Calculated properties

monoclinic vanadium(V) oxide (P21/c), 2D sheet, 1 layer by rVV10 → electron band mass 0.84 m_e
monoclinic ordered Mg0.125Hg0.125Zn0.75S0.5Te0.5 (Pm) by GGA-PBEsol → ρ 5.296 g/cm^3, average nearest-neighbor distance 2.449 Å, lattice constant a 7.057 Å, length of lattice vector b 4.086 Å, lattice constant c 13.86 Å, β (conventional cell) 99.82 deg
ordered W0.5Mo0.5S0.5Se1.5, In_W defect in a sheet, 1 in 6 by r²SCAN → substitutional energy 3.87 eV
zinc-blende boron nitride, Mn_B defect, 1 in 27 by HSE (remark: doubtful) → theoretical max. energy gap near E_F 1.504 eV [measured: undoped BN (β, F-43m): band gap 6.27 eV (indirect)]
tetragonal VWGeSi3(110) surface (P4mm), 6.8 Å film by HSE → theoretical E_gap 0.00 eV
Mn2RuC6N6 (P-31m), neutral Ru-on-Mn antisite, 30-atom cell by PBEsol+DMFT → highest long-lived on-site d-electron moment in the paramagnetic (PM) phase 4.848 μB, max. d-shell μ_inst 4.864 μB
TiVGe (I4/mmm), neutral Ge vacancy, 30-atom cell, from the pure elements by LDA (remark: doubtful: it includes the strain energy of another functional's geometry) → formation energy E_f 4.22 eV
trigonal CaAlSiH(11-20) surface (P3m1), 10.3 Å film by GGA-PBEsol → valence band maximum below the vacuum level 4.28 eV